DFT results

| compound | space group | case | theory | remark | result |
|---|---|---|---|---|---|
| InO(OH) | Pmn21 | wavelength: 248, thickness: 2000, diameter: 50, bias: 3, gap: HSE06, bands: semilocal | a photodiode's simulation (drift-diffusion, with HSE06's gap and AMSET on r2SCAN's bands) | - | photodiode cut-off frequency 9.30 GHz; quantum efficiency η at λ = 248 nm 100 %; bandwidth-efficiency product (BEP) 9.30 GHz; saturation current density J_sat 571.1 A/cm² |
| MoZn3Ga3 intermetallic | #146 | - | r²SCAN | - | theoretical density 7.66 g/cm^3; atomisation energy per atom 2.54 eV atom⁻¹; density of states at the Fermi level 0.447 per eV per atom |
| copper hafnium telluride (Cu2HfTe3) | #9 | - | HSE | - | total magnetic moment per atom 0.00 μB per atom |
| Y3Cu8MgO16 | P1 | - | r2SCAN+U | - | bulk modulus K 159 GPa |
| K6Hf2TiTe6Cl3 | #162 | - | r2SCAN+rVV10 | - | cell volume per atom 30.4 Å^3/atom |
| CaSn2O5 | Cmcm | (100) surface | r²SCAN | - | surface formation energy 0.82 J m-2 |
| indium protactinium oxide (InPaO3) | #221 | - | HSE06, of the electrons alone, at long wavelengths | - | birefringence magnitude 0.000; refractive index n 2.389 |
| LaNb2B6 | Immm | - | phonons alone in r2SCAN, at 300 K | - | r2SCAN electron mean free path at 300 K 6.3 nm |
| indium aluminum telluride (InAlTe3) | #9 | - | r2SCANh | - | ε_s 10.6 |
| CuCoO2 delafossite | - | - | r2SCANh | - | E_f -1.17 eV atom⁻¹ |
| Be2Ge3O8 | #31 | temperature: 300 | r²SCAN | - | four-phonon scattering fraction for heat-carrying modes at 300 K from the Boltzmann transport equation with r2SCAN 2.0 %; MFP below which phonons contribute 50% of κ_lat at 300 K (r²SCAN, BTE) 75.2 nm |
| Hf2Zr2CN3 | #166 | - | r²SCAN | - | hyperbolic bandwidth 0.00 eV; chroma C* 55; CIE L* 89; a* (+ red, − green) -2; CIELAB yellow-blue coordinate b* 55; smallest principal plasma frequency ħω_p 6.62 eV |
| LuAlTeO6 | P312 | temperature: 300 | Boltzmann equation in r2SCAN | - | orientationally averaged κ_lat at 300 K from r2SCAN 13.1 W m⁻¹ K⁻¹; lowest directional κ_L at 300 K (r2SCAN, phonon BTE) 11.45 W m⁻¹ K⁻¹; max-to-min anisotropy ratio of the phonon thermal conductivity at 300 K from r²SCAN BTE calculations 1.22; ⟨Γ/ω⟩ (phonon BTE, r2SCAN, 300 K) 0.81 %; off-diagonal share of the lattice thermal conductivity at 300 K from r2SCAN Boltzmann transport 1.10 % |
| BaCa2P2 | P-3m1 | - | Boltzmann equation in r2SCAN+rVV10 | - | off-diagonal share of the lattice thermal conductivity at 300 K from r2SCAN Boltzmann transport 2.29 %; max-to-min anisotropy ratio of the phonon thermal conductivity at 300 K from r²SCAN BTE calculations 1.28; lowest directional κ_L at 300 K (r2SCAN, phonon BTE) 3.55 W m⁻¹ K⁻¹; ⟨Γ/ω⟩ (phonon BTE, r2SCAN, 300 K) 1.55 %; average lattice thermal conductivity at 300 K from the Boltzmann transport equation with r2SCAN 4.21 W m⁻¹ K⁻¹; mean phonon thermal conductivity κ_ph at 300 K and 50 nm grain size calculated using r2SCAN with van der Waals corrections 2.3 W m⁻¹ K⁻¹ |
| indium aluminum antimonide (InAlSb2) | #122 | carriers: holes | full matrix elements in PBEsol, on HSE06's bands | - | μ_p (full-matrix-element calculation) 500 cm2/V·s |
| GeAs2S | #31 | - | r2SCAN+rVV10 | - | cell volume per atom 22.4 Å^3/atom |
| Tl2NiAs4Se8 | P-1 | - | r2SCAN+rVV10 | - | cell volume per atom 26.3 Å^3/atom |
| K2NaTe2I | #194 | - | HSE | - | theoretical E_g (direct) 1.76 eV |
| Hg2PoSe | #65 | - | r2SCAN+rVV10 | - | theoretical density 8.16 g/cm^3; energy relative to competing phases 85 meV per atom; atomisation energy per atom 1.72 eV atom⁻¹; density of states at the Fermi level 0.02 per eV per atom |
| La3Ga2AlCr2O12 | I-42d | - | Boltzmann equation in r2SCAN | - | off-diagonal share of the lattice thermal conductivity at 300 K from r2SCAN Boltzmann transport 9.30 %; ⟨Γ/ω⟩ (phonon BTE, r2SCAN, 300 K) 1.22 % |
| CdIn2Sn intermetallic | #123 | - | r2SCAN+rVV10, from the Fermi surface | - | mean free-carrier plasma frequency ω_pl 9.28 eV |
| Cu3Mg2SbO6 | #167 | - | r²SCAN | - | r²SCAN fraction of the positive part of CTE(300 K) compensated by modes with γ_i < 0 0.00 %; mean linear thermal expansion coefficient at 300 K within the full quasi-harmonic approximation (r2SCAN) 7.1 ppm/°C |
| NaNbO3 | Pc | - | r²SCAN | without LO-TO splitting | maximum zone-center phonon frequency (no LO-TO splitting) 917 cm^-1 |
| ScNb2C2N | #139 | spin-orbit: if heavy | r²SCAN | - | α²F-weighted log-average phonon energy from r2SCAN, including any correction for SOC 28.8 meV; r2SCAN London penetration depth λ_L in the clean limit, including any SOC correction 48 nm; coherence length ξ of the defect-free superconductor from r2SCAN, with any correction for spin-orbit interaction 75 nm; superconducting gap variation across the Fermi surface (r2SCAN, SOC-corrected where applicable) 38 %; λ × mean-squared phonon energy from r2SCAN (SOC correction included, if any) 1140 meV² |